When a (11-20)-oriented surface of NbTaC in P3m1, No. 156 (4.7 Å film) is calculated with PBEsol, the surface energy per unit area is 3.47 J m-2.
We ran PBE+D3(BJ) on NbMoSe4 in P-6m2, No. 187 and found that its unit-cell parameter a is 3.349 Å and its lattice constant c is 12.59 Å.